Computed values

| Compound | Symmetry | System | Method | Remark | Result |
|---|---|---|---|---|---|
| Hf1 N2 W1 | P-6m2 | under biaxial strain of -1% in the (10-10) plane | DFT-PBE | - | density of states within about 0.2 eV of the Fermi energy 0.184 states/eV per atom; mean magnitude of the group velocity on the Fermi surface 2.864 10⁵ m/s |
| Hf1 Si2 | Fddd | - | DFT-r2SCAN | - | density of states within about 0.2 eV of the Fermi energy 0.287 states/eV per atom |
| Fe1 Ge1 Hf1 | P-62m | - | DFT-r2SCAN | - | density of states within about 0.2 eV of the Fermi energy 0.715 states/eV per atom; near-EF spin polarization -72.39 %; highest spin magnetic moment among all atomic sites 2.346 μB |
| TiVFe2 | P4/mmm | - | rSCAN | doubtful | density of states within about 0.2 eV of the Fermi energy 0.610 states/eV per atom; mean magnitude of the group velocity on the Fermi surface 3.667 10⁵ m/s; near-EF spin polarization 49.76 %; highest spin magnetic moment among all atomic sites 1.466 μB |
| C1 I1 Y1 | - | sheet, strained +2.4% along both in-plane axes | rSCAN | - | density of states within about 0.2 eV of the Fermi energy 0.314 states/eV per atom |
| Al3 Co4 Ti1 | Im-3m | - | DFT-PBE | - | density of states within about 0.2 eV of the Fermi energy 0.518 states/eV per atom; near-EF spin polarization 52.42 %; highest spin magnetic moment among all atomic sites 0.281 μB |
| Pt2 Th1 | Fd-3m | - | r2SCAN+rVV10 | - | density of states within about 0.2 eV of the Fermi energy 0.763 states/eV per atom |
| Ag1 In1 | P4/mmm | +3.6% biaxial (001) strain at constant perpendicular cell length | r2SCAN+D4 | - | density of states within about 0.2 eV of the Fermi energy 0.350 states/eV per atom; mean magnitude of the group velocity on the Fermi surface 11.99 10⁵ m/s; elastic strain energy 24.50 meV per atom; mean in-plane stress σ∥ (positive = tensile) 4.779 GPa |
| Mn1 Te1 | P6_3/mmc | under biaxial strain of +3.6% in the (0001) plane | PBEsol+SOC | doubtful | density of states within about 0.2 eV of the Fermi energy 0.430 states/eV per atom |
| Co3 Pd2 Pt2 | I4/mmm | constrained to the Co3Pt2Ni2 lattice | DFT-PBE | - | density of states within about 0.2 eV of the Fermi energy 1.140 states/eV per atom; near-EF spin polarization -35.76 %; highest spin magnetic moment among all atomic sites 1.773 μB |
| Al1 As1 In4 N4 | Imm2 | - | rSCAN | - | density of states within about 0.2 eV of the Fermi energy 0.130 states/eV per atom |
| Fe1 Ni1 Pd1 Pt1 | R3m | +2% biaxial (10-10) strain at constant perpendicular cell length | vdW-DF-cx | - | density of states within about 0.2 eV of the Fermi energy 1.004 states/eV per atom; mean magnitude of the group velocity on the Fermi surface 3.418 10⁵ m/s; near-EF spin polarization -52.37 %; highest spin magnetic moment among all atomic sites 2.861 μB |
| Hg1 La3 | I4/mmm | - | LAK | - | density of states within about 0.2 eV of the Fermi energy 1.280 states/eV per atom; mean magnitude of the group velocity on the Fermi surface 3.218 10⁵ m/s |
| Au | Im-3m | - | DFT (LDA) | - | density of states within about 0.2 eV of the Fermi energy 0.268 states/eV per atom; mean magnitude of the group velocity on the Fermi surface 14.62 10⁵ m/s; energy relative to fcc 13.82 meV per atom |
| Al6 Ir1 Mo1 Ti1 | P2 | external pressure of 7.5 GPa | DFT-r2SCAN | - | density of states within about 0.2 eV of the Fermi energy 0.463 states/eV per atom |
| As1 Pt1 Sr1 | P6_3/mmc | -1.2% strain applied along the [1-100] axis | DFT-r2SCAN | - | density of states within about 0.2 eV of the Fermi energy 0.564 states/eV per atom; elastic strain energy 1.032 meV per atom; σ (uniaxial, tension positive) -1.237 GPa |
| LaY | P-6m2 | at 4 GPa | DFT-PBEsol | - | density of states within about 0.2 eV of the Fermi energy 1.509 states/eV per atom |
| ordered Ta0.25Nb0.75P | Pm | uniaxial [001] strain of +1%, laterally clamped | AM05 | - | density of states within about 0.2 eV of the Fermi energy 0.717 states/eV per atom |
| Cu1 O1 | P4_2/mmc | under biaxial strain of +0.8% in the (001) plane | DFT-r2SCAN | - | density of states within about 0.2 eV of the Fermi energy 0.534 states/eV per atom; mean magnitude of the group velocity on the Fermi surface 3.089 10⁵ m/s; elastic strain energy 0.696 meV per atom; mean in-plane stress σ∥ (positive = tensile) 1.530 GPa |
| Au2 Li1 | P-3m1 | under biaxial strain of +1.2% in the (0001) plane | DFT-PBE | - | density of states within about 0.2 eV of the Fermi energy 0.255 states/eV per atom; mean magnitude of the group velocity on the Fermi surface 11.87 10⁵ m/s |
| ordered Sn0.5Ge0.5 | R-3m | +3% biaxial (0001) strain at constant perpendicular cell length | DFT (LDA) | - | density of states within about 0.2 eV of the Fermi energy 0.155 states/eV per atom; mean magnitude of the group velocity on the Fermi surface 4.976 10⁵ m/s; elastic strain energy 18.14 meV per atom; mean in-plane stress σ∥ (positive = tensile) 3.248 GPa |
| Ru2 Sn2 Th1 | I4/mmm | constrained to the ThRu2Ge2 lattice | AM05 | - | density of states within about 0.2 eV of the Fermi energy 0.451 states/eV per atom |
| MnFePtNi | Pmmm | - | DFT-PBE | not the ground state | density of states within about 0.2 eV of the Fermi energy 1.091 states/eV per atom; near-EF spin polarization 26.80 %; highest spin magnetic moment among all atomic sites 2.687 μB |
| Cd1 Cu3 S4 | P4mm | - | DFT-PBE | - | density of states within about 0.2 eV of the Fermi energy 0.338 states/eV per atom |